YbNiSb (F-43m), Co substituting for Ni, 1 in 8 by PET-OMat-S (machine-learned potential) → ΔE_sub 0.62 eV
InGa4As2Sb3 (R3m), (11-20) surface, 4.3 Å film by GGA-PBEsol → surface energy σ 0.46 J m⁻²
anti-CdI2-type dititanium oxide (P-3m1, trigonal) by PBEsol+DMFT → largest screened d-shell local moment in the paramagnetic phase 0.073 μ_B, largest equal-time local magnetic moment of any d shell 1.575 μ_B
ordered LaZnSi0.25Ge0.75 (C2, monoclinic) by r2SCAN meta-GGA → formation energy from the elements -0.73 eV atom⁻¹
Ti5Ru6As (Immm, orthorhombic), (001) surface plane, 19.3 Å thick by r²SCAN+D3(BJ) → surface energy σ 3.37 J m⁻²
Ca2YAu2AgIn3 (Amm2, orthorhombic), (010) surface plane, 13.5 Å thick by GGA-PBEsol → computed band-gap energy 0.00 eV
chromium diboride (P63/mmc, hexagonal), neutral boron self-interstitial (B_{i}), cell size N_atoms = 48 by MS1 → near-Fermi-level density of states (DOS, window half-width ≈ 0.4 eV) 0.285 states/eV per atom
Ag3GaAl2 (Pmmn, orthorhombic) by GGA-PBEsol → near-Fermi-level density of states (DOS, window half-width ≈ 0.4 eV) 0.240 states/eV per atom, polycrystalline shear modulus in the Voigt-Reuss-Hill approximation 35.91 GPa, E_Hill 96.32 GPa, Poisson's ratio from the Hill-averaged bulk and shear moduli 0.341, aggregate compressional wave velocity VP 4.418 km s⁻¹, shear sound speed (polycrystalline) 2.169 km s⁻¹
TaWCN (P-6m2, hexagonal) by r²SCAN+SOC → near-Fermi-level density of states (DOS, window half-width ≈ 0.2 eV) 0.156 states/eV per atom
Na6CrFeSi2C2O14 (Pm, monoclinic) by BEEF-vdW (remark: not the ground state) → largest atomic spin magnetic moment 4.015 μ_B
Pb6Se5 (C2/m), In substituting for Pb (site 2 of 2), 1 in 18 by GGA-PBEsol → ΔE_sub 0.17 eV
MgZr2In (I4/mmm, tetragonal), neutral nitrogen at an interstitial site (N_{i}), 32-atom cell, chemical potentials of the pure elements by HSE06 hybrid DFT (remark: doubtful: it includes the strain energy of another functional's geometry) → E_form -2.54 eV
Zr4CN (I41md, tetragonal), (110) surface plane, 10.8 Å thick by optB88-vdW (remark: doubtful: it includes the strain energy of another functional's geometry) → surface energy σ 2.42 J m⁻²
AgCN4H4 (P-1, triclinic), neutral hydrogen-site vacancy (VH) (site 4 of 4), cell size N_atoms = 40 by DD-RSH-CAM → computed widest DOS gap near the Fermi level EF 4.475 eV, computed energy separation between the highest filled and lowest empty states 4.475 eV, total magnetization of the cell 1 μ_B
Fe6Co (I4/mmm), (110) surface, 9.9 Å film by r2SCAN meta-GGA → surface energy σ 2.60 J m⁻²
LaYPt2 (Amm2, orthorhombic), (010) surface plane, 3.8 Å thick by HSE06 hybrid DFT → computed band-gap energy 0.00 eV
Cu2Ni3Sn2 (Cm, monoclinic), (010) surface plane, 3.9 Å thick by r2SCAN meta-GGA → average nearest-neighbor distance ⟨dNN⟩ 2.387 Å, slab thickness between the outermost nuclei 2.574 Å, minimum atomic pair distance r_min 2.314 Å
MgHg2Hf3Ti3Ag3 (Cmm2) by r2SCAN meta-GGA → formation energy from the elements -0.10 eV atom⁻¹
Cd2ZnS2Te (Cm), (010) surface, 6.2 Å film by r2SCAN meta-GGA → electron affinity χ 3.67 eV
ScAu5 (C2/m), (010) surface, 6.1 Å film by r2SCAN meta-GGA → near-Fermi-level density of states (DOS, window half-width ≈ 0.2 eV) 0.440 states/eV per atom
Pd7In3 (C2/m, monoclinic), (010) surface plane, 8.2 Å thick by MACE-MPA-0 (machine-learned potential) → surface energy σ 1.27 J m⁻²
ordered Ga0.2Al0.8As0.8Sb0.2 (I-4m2, tetragonal), (100) surface plane, 4.1 Å thick by GGA-PBEsol → computed band-gap energy 1.28 eV
Ba4GeTeI2 (P2/m, monoclinic) by SevenNet-l3i5 (machine-learned potential) → polycrystalline shear modulus in the Voigt-Reuss-Hill approximation 9.00 GPa, E_Hill 23.56 GPa, Poisson's ratio from the Hill-averaged bulk and shear moduli 0.308, aggregate compressional wave velocity VP 2.667 km s⁻¹, shear sound speed (polycrystalline) 1.404 km s⁻¹, Debye temperature ΘD from the average sound velocity 130.8 K
Sr2Pb4Te3Se3 (C2/m) by GGA-PBEsol → hole effective mass mh* harmonically averaged over directions 0.198 m_e, mixing energy relative to SrPb2Te3 and SrPb2Se3 in the Immm structure 16.58 meV atom⁻¹
Nb10CuRh (C2/m, monoclinic) by GGA-PBEsol → near-Fermi-level density of states (DOS, window half-width ≈ 0.4 eV) 0.938 states/eV per atom, polycrystalline shear modulus in the Voigt-Reuss-Hill approximation 60.13 GPa, E_Hill 163.3 GPa, highest zone-center phonon frequency of the computed cell 248.7 cm^-1, Poisson's ratio from the Hill-averaged bulk and shear moduli 0.358, aggregate compressional wave velocity VP 5.470 km s⁻¹
ZrMo3C2N2 (C2/m, monoclinic), (010) surface plane, 5.9 Å thick by r2SCAN meta-GGA → average nearest-neighbor distance ⟨dNN⟩ 2.034 Å, slab thickness between the outermost nuclei 4.735 Å, minimum atomic pair distance r_min 1.984 Å
Hf2Se, (0001) film, about 12 Å thick by HSE06 hybrid DFT → computed band-gap energy 0.00 eV
Pb3SSe2 (P21/m), (010) surface, 8.5 Å film by r2SCAN meta-GGA → computed band-gap energy 1.52 eV
Li2Mn2TiSe6 (P-31m) by WC → near-Fermi-level density of states (DOS, window half-width ≈ 0.4 eV) 0.565 states/eV per atom, spin polarization ratio near the Fermi energy 35.21 %, largest atomic spin magnetic moment 3.496 μ_B
SnSb2Te4 (C2/m, monoclinic) by HSE06 hybrid DFT → computed band-gap energy 0.51 eV
dihafnium nitride (Pnnm, orthorhombic), (001) surface plane, 8.0 Å thick by HISS+SOC → near-Fermi-level density of states (DOS, window half-width ≈ 0.2 eV) 0.508 states/eV per atom
TiNb2Ru3 (P-3m1, trigonal), (10-10) surface plane, 7.6 Å thick by vdW-DF3-opt2 → near-Fermi-level density of states (DOS, window half-width ≈ 0.2 eV) 0.873 states/eV per atom